Simulation summary

Task: estimate the PET-OMat-S (machine-learned potential) result for cubic CrIrGa2 in #225.
Answer: frequency of the lowest Γ-point optical mode (negative values denote imaginary frequencies) 124.3 cm^-1

Task: estimate the MACE-MPA-0 (machine-learned potential) result for trigonal CoCu3In6 in #156 (remark: without LO-TO splitting).
Answer: highest Γ-point phonon frequency 186 cm^-1

Q: What does LDA give for B2 TiCo in Pm-3m?
A: The D(E) averaged from about 0.4 eV below to about 0.4 eV above E_F is 1.361 states/eV per atom and the max. atomic spin moment m_s is 0.001 Bohr magnetons.

Q: What does r2SCAN give for tetragonal Sc2Pd2Pb in #127?
A: The formation energy from the elements is -0.84 eV/atom.

Q: What does PET-OMat-S (machine-learned potential) give for Zn replacing Cu (next to 10 Co and 2 Cu) in monoclinic Co3Cu2 in #8 (1 in 12)?
A: The ΔE_sub is -0.29 eV.

Q: What does HSE06 give for La substituting for Ca in Ca2Pt7GaSi3 in I-4m2 (1 in 4)?
A: The ΔE_sub is -0.67 eV.

Task: estimate the r2SCAN+SOC result for Se substituting for S in Sc4S in R-3m (1 in 7).
Answer: D(E) averaged from about 0.4 eV below to about 0.4 eV above E_F 1.263 states/eV per atom

Task: estimate the LDA result for neutral C at an interstitial site in tetragonal BaIr2B2 in #139 (25-atom cell).
Answer: D(E) averaged from about 0.4 eV below to about 0.4 eV above E_F 0.326 states/eV per atom

Task: estimate the r2SCAN result for Fe replacing Ge in stannite Cu2HgGeS4 in #121 (1 in 4).
Answer: lattice parameter a 5.490 angstrom, c 10.53 angstrom, ⟨d_NN⟩ (dopant site, 4-fold coordination) 2.252 angstrom and volumetric strain based on volume per atom -0.319 %

Task: estimate the SevenNet-0+D3(BJ) (machine-learned potential) result for a neutral Se vacancy defect (site 3 of 8) in monoclinic In6SSe8 in #8 (45-atom cell, from the pure elements) (remark: doubtful: the cells may differ in a second way, such as a distortion that only some of them made, so their differences needn't come from the stated change).
Answer: defect formation energy 1.61 eV

Task: estimate the r2SCAN result for trigonal Sc3GaCN in #164 (remark: doubtful: the k-mesh, or the interpolation on it, may be too coarse).
Answer: c 19.78 angstrom

Task: estimate the r2SCAN result for a neutral S vacancy defect (next to 4 Zn) in monoclinic ordered Cd0.4Zn0.6S0.6Se0.4 in #8 (30-atom cell, from the pure elements).
Answer: defect formation energy 3.77 eV

Task: estimate the rVV10 result for Pb replacing Ga (next to 1 In and 3 Se) in hexagonal ordered In0.5Ga0.5Se in #187 (1 in 12) (remark: doubtful).
Answer: cell spin magnetic moment 0.333 Bohr magnetons and max. atomic spin moment m_s 0.035 Bohr magnetons

Task: estimate the HSE06 result for the (1 0 0) face of monoclinic Ti2Mo3Si4 in #14 (12.3 Å film).
Answer: theoretical VBM–CBM gap 0.00 eV

Task: estimate the optPBE-vdW result for a neutral Mo vacancy defect (next to 3 C and 3 N) in hexagonal NbMo3C2N2 in #187 (32-atom cell).
Answer: D(E) averaged from about 0.4 eV below to about 0.4 eV above E_F 0.388 states/eV per atom

Q: What does r2SCAN+D3(BJ) give for N replacing O in orthorhombic TeOF2 in #29 (12.5% N)?
A: The cell spin magnetic moment is 1 Bohr magnetons and the max. atomic spin moment m_s is 0.325 Bohr magnetons.